## PtNi4Cu4 (110) surface (space group I4/mmm), 10.7 Å film
DFT (r2SCAN) results
density of states within about 0.2 eV of the Fermi level: 1.199 states/eV per atom

## K2IrCl2Br4 (space group C2/m)
vdW-DF-cx results
density of states within about 0.2 eV of the Fermi level: 0.859 states/eV per atom
largest spin moment on one atom: 0.000 μB

## titanium aluminide (space group R-3m)
hybrid DFT (HSE06) results
density of states within about 0.2 eV of the Fermi level: 0.750 states/eV per atom
mean Fermi velocity: 4.073 10⁵ m/s

## K2AlF6 (space group P-3m1)
hybrid DFT (HSE06) results
remark: doubtful: a missing or small moment may come from starting with too little spin, or none
density of states within about 0.2 eV of the Fermi level: 0.982 states/eV per atom

## MgCu2Zn4 (0001) surface (space group R-3m), 18.5 Å film
mBEEF results
density of states within about 0.2 eV of the Fermi level: 0.265 states/eV per atom

## Ba2SnBi2 (001) surface (space group Immm), 5.1 Å film
DFT (r2SCAN) results
density of states within about 0.2 eV of the Fermi level: 0.961 states/eV per atom

## corundum-type vanadium sesquioxide (10-11) surface, 7.9 Å film
DFT-PBEsol results
density of states within about 0.2 eV of the Fermi level: 0.507 states/eV per atom
spin polarisation near the Fermi level: 21.71 %
largest spin moment on one atom: 0.383 μB

## Rh8Al (space group I4/mmm), (110) surface, 11.3 Å film
DFT-PBEsol results
density of states within about 0.2 eV of the Fermi level: 1.458 states/eV per atom

## NiAu2In (100) surface (space group I4/mmm), 8.1 Å film
DFT (LDA) results
remark: doubtful
density of states within about 0.2 eV of the Fermi level: 0.583 states/eV per atom

## SrMgZn2Ge2, (11-20) thin film, about 9 Å thick (on the ordered crystal's own axes), with In for the outermost Zn
DFT-PBEsol results
remark: doubtful
density of states within about 0.2 eV of the Fermi level: 0.437 states/eV per atom

## Ti2W (110) surface (space group I4/mmm), 13.5 Å film
DFT (LDA) results
density of states within about 0.2 eV of the Fermi level: 1.606 states/eV per atom

## SrIn5 (space group P6/mmm)
DFT-PBEsol results
density of states within about 0.2 eV of the Fermi level: 0.486 states/eV per atom

## LiMgPtSb (space group F-43m)
DFT-PBEsol results
density of states within about 0.2 eV of the Fermi level: 0.123 states/eV per atom

## TaPd8 (100) surface (space group I4/mmm), 16.5 Å film
v2-sregTM results
density of states within about 0.2 eV of the Fermi level: 0.881 states/eV per atom

## ScHfN (11-20) surface (space group P3m1), 6.4 Å film
DFT-PBEsol results
density of states within about 0.2 eV of the Fermi level: 0.905 states/eV per atom

## Hf3Mo2Pd (010) surface (space group Cmmm), 20.6 Å film
DFT (LDA) results
density of states within about 0.2 eV of the Fermi level: 1.024 states/eV per atom